Computed values

1. fourth intermediate in the aqueous oxidation of the Ge-Si bond of Ge(OH)3-SiH3 (a cluster model of SiGe) by HO2⁻, 3 further explicit waters, etchant at 1 mol/L, multistep oxidation; at this point: with the bond broken and nothing in its place: B3LYP-D4/C-PCM r(Ge–Si_leaving) 4.962 Å
2. the second transition state in the aqueous oxidation of the Ge-Si bond of GeH(OH)2-SiH3 (a cluster model of SiGe) by H2O2, 3 further explicit waters, etchant at 1 mol/L, multistep oxidation; at this point: Ge-Si breaks and H transfer: B3LYP-D4/C-PCM r(Ge–Si_leaving) 2.545 Å, magnitude of the imaginary frequency ν‡ 160 cm^-1
3. the transition state in the aqueous cleavage of the Ge-Si bond of GeH3-SiH3 (a cluster model of SiGe) by HF, 3 further explicit waters, etchant at 1 mol/L, direct path with no adduct; at this point: Ge-F forms, Ge-Si breaks and H transfer: B3LYP-D4/C-PCM r(Ge–Si_leaving) 3.292 Å, magnitude of the imaginary frequency ν‡ 180 cm^-1, d(Ge–F) of the forming bond 1.841 Å, angle between the forming bond and the leaving-group bond 166 deg
4. Ge(SiH3)2(OH)–SiH3 in aqueous solution, starting structure, before any attack on the bond at the dash: B3LYP-D4/C-PCM r(Ge–Si_leaving) 2.404 Å
5. first intermediate in the aqueous cleavage of the Ge-Si bond of Ge(SiH3)(OH)2-SiH3 (a cluster model of SiGe) by F⁻, 3 further explicit waters, etchant at 1 mol/L, associative path; at this point: adduct: B3LYP-D4/C-PCM r(Ge–Si_leaving) 2.386 Å, internuclear separation R(Ge–F) of the new bond 2.293 Å, angle subtended at the central atom by the added group and the leaving group 78 deg
6. second transition state for Ge–Si bond cleavage by aqueous F⁻ in the SiGe cluster model Ge(OH)3-SiH3, 3 further explicit waters, etchant at 1 mol/L, associative path; at this point: Ge-Si breaks: B3LYP-D4/C-PCM r(Ge–Si_leaving) 3.488 Å, magnitude of the imaginary frequency ν‡ 119 cm^-1
7. the intermediate in the aqueous cleavage of the Ge-Si bond of Ge(GeH3)(SiH3)(OH)-SiH3 (a cluster model of SiGe) by HF2⁻, 3 further explicit waters, etchant at 1 mol/L, direct path with no adduct; at this point: with the bond broken and a new group on the center: B3LYP-D4/C-PCM r(Ge–Si_leaving) 4.101 Å, internuclear separation R(Ge–F) of the new bond 1.830 Å, angle subtended at the central atom by the added group and the leaving group 156 deg
8. the second intermediate in the aqueous cleavage of the Ge-Si bond of GeH(OH)2-SiH3 (a cluster model of SiGe) by HF, 3 further explicit waters, etchant at 1 mol/L, associative path; at this point: with the bond broken and a new group on the center: B3LYP-D4/C-PCM r(Ge–Si_leaving) 4.287 Å, internuclear separation R(Ge–F) of the new bond 1.779 Å, angle subtended at the central atom by the added group and the leaving group 76 deg
9. the second transition state in the aqueous oxidation of the Ge-Si bond of Ge(SiH3)2(OH)-SiH3 (a cluster model of SiGe) by peracetic acid, 3 further explicit waters, etchant at 1 mol/L, multistep oxidation; at this point: Ge-O forms, Ge-Si breaks and O-O breaks: B3LYP-D4/C-PCM r(Ge–Si_leaving) 2.487 Å, magnitude of the imaginary frequency ν‡ 418 cm^-1, d(Ge–O) of the forming bond 2.696 Å, angle between the forming bond and the leaving-group bond 40 deg
10. the intermediate in the aqueous cleavage of the Ge-Si bond of Ge(GeH3)(SiH3)(OH)-SiH3 (a cluster model of SiGe) by F⁻, 3 further explicit waters, etchant at 1 mol/L, direct path with no adduct; at this point: with the bond broken and a new group on the center: B3LYP-D4/C-PCM r(Ge–Si_leaving) 3.664 Å, internuclear separation R(Ge–F) of the new bond 1.847 Å, angle subtended at the central atom by the added group and the leaving group 158 deg
11. the first transition state in the aqueous cleavage of the Ge-Si bond of Ge(SiH3)(OH)2-SiH3 (a cluster model of SiGe) by HF with acetic acid, 3 further explicit waters, etchant at 1 mol/L, its parts already together, associative path; at this point: Ge-F forms and 2 H transfers: B3LYP-D4/C-PCM r(Ge–Si_leaving) 2.395 Å, magnitude of the imaginary frequency ν‡ 81 cm^-1, d(Ge–F) of the forming bond 2.628 Å, angle between the forming bond and the leaving-group bond 83 deg
12. the second transition state in the aqueous cleavage of the Ge-Si bond of GeH(OH)2-SiH3 (a cluster model of SiGe) by HF2⁻, 3 further explicit waters, etchant at 1 mol/L, direct path with no adduct; at this point: 3 H transfers: B3LYP-D4/C-PCM r(Ge–Si_leaving) 4.143 Å, magnitude of the imaginary frequency ν‡ 985 cm^-1
13. first transition state in the aqueous cleavage of the Ge-Si bond of Ge(OSiH3)2(SiH3)-SiH3 (a cluster model of SiGe under its native oxide) by OH⁻, 3 further explicit waters, etchant at 1 mol/L, associative path; at this point: Ge-O forms and H transfer: B3LYP-D4/C-PCM r(Ge–Si_leaving) 2.396 Å, magnitude of the imaginary frequency ν‡ 286 cm^-1, d(Ge–O) of the forming bond 2.426 Å, angle between the forming bond and the leaving-group bond 80 deg
14. second transition state for Ge–Si bond cleavage by aqueous F⁻ in the SiGe cluster model Ge(SiH3)(OH)2-SiH3, 4 further explicit waters, etchant at 1 mol/L, associative path; at this point: Ge-Si breaks: B3LYP-D4/C-PCM r(Ge–Si_leaving) 3.545 Å, magnitude of the imaginary frequency ν‡ 66 cm^-1
15. first intermediate in the aqueous oxidation of the Ge-Si bond of Ge(OSiH3)3-SiH3 (a cluster model of SiGe under its native oxide) by peracetic acid, 3 further explicit waters, etchant at 1 mol/L, multistep oxidation; at this point: with the bond whole: B3LYP-D4/C-PCM r(Ge–Si_leaving) 2.829 Å
16. first intermediate in the aqueous cleavage of the Ge-Si bond of Ge(OSiH3)(SiH3)2-SiH3 (a cluster model of SiGe under its native oxide) by F⁻, 3 further explicit waters, etchant at 1 mol/L, associative path; at this point: adduct: B3LYP-D4/C-PCM r(Ge–Si_leaving) 2.384 Å, internuclear separation R(Ge–F) of the new bond 2.391 Å, angle subtended at the central atom by the added group and the leaving group 80 deg
17. first activated complex formed when an aqueous OH⁻ ion breaks the germanium–silicon bond of the SiGe model compound GeH3-SiH3, 3 further explicit waters, etchant at 1 mol/L, direct path with no adduct; at this point: Ge-O forms and Ge-Si breaks: B3LYP-D4/C-PCM r(Ge–Si_leaving) 3.017 Å, magnitude of the imaginary frequency ν‡ 61 cm^-1, d(Ge–O) of the forming bond 1.927 Å, angle between the forming bond and the leaving-group bond 171 deg
18. second transition state of Ge-Si bond breaking during aqueous etching of SiGe with HF (modeled by the GeH(SiH3)F-SiH3 cluster), 3 further explicit waters, etchant at 1 mol/L, associative path; at this point: Ge-Si breaks and H transfer: B3LYP-D4/C-PCM r(Ge–Si_leaving) 3.427 Å, magnitude of the imaginary frequency ν‡ 407 cm^-1
19. first transition state in the aqueous oxidation of the Ge-Si bond of GeH2(SiH3)-SiH3 (a cluster model of SiGe) by H2O2 with NH3, 3 further explicit waters, etchant at 1 mol/L, its parts already together, multistep oxidation; at this point: Si-O forms: B3LYP-D4/C-PCM r(Ge–Si_leaving) 2.394 Å, magnitude of the imaginary frequency ν‡ 75 cm^-1
20. intermediate in the aqueous oxidation of the Ge-Si bond of GeH(SiH3)(OH)-SiH3 (a cluster model of SiGe) by peracetic acid, 3 further explicit waters, etchant at 1 mol/L, multistep oxidation; at this point: with the bond whole: B3LYP-D4/C-PCM r(Ge–Si_leaving) 2.417 Å
21. intermediate IM2 in the Ge-Si bond-breaking reaction of OH⁻(aq) with the SiGe model cluster Ge(SiH3)2F-SiH3, 3 further explicit waters, etchant at 1 mol/L, associative path; at this point: with the bond broken and a new group on the center: B3LYP-D4/C-PCM r(Ge–Si_leaving) 3.478 Å, internuclear separation R(Ge–O) of the new bond 1.819 Å, angle subtended at the central atom by the added group and the leaving group 103 deg
22. first transition state in the aqueous oxidation of the Ge-Si bond of Ge(SiH3)(OH)2-SiH3 (a cluster model of SiGe) by H2O2, 6 further explicit waters, etchant at 1 mol/L, multistep oxidation; at this point: Si-O forms and 3 H transfers: B3LYP-D4/C-PCM r(Ge–Si_leaving) 2.429 Å, magnitude of the imaginary frequency ν‡ 586 cm^-1
23. 1st TS of Ge-Si scission in SiGe wet etching (etchant HCl, water solvent, cluster model Ge(SiH3)(OH)2-SiH3), 3 further explicit waters, etchant at 1 mol/L, its parts already together, direct path with no adduct; at this point: Ge-Cl forms and Ge-Si breaks: B3LYP-D4/C-PCM r(Ge–Si_leaving) 3.652 Å, magnitude of the imaginary frequency ν‡ 35 cm^-1, d(Ge–Cl) of the forming bond 2.199 Å, angle between the forming bond and the leaving-group bond 164 deg
24. Ge(SiH3)2F–SiH3 in aqueous solution, starting structure, before any attack on the bond at the dash: B3LYP-D4/C-PCM r(Ge–Si_leaving) 2.404 Å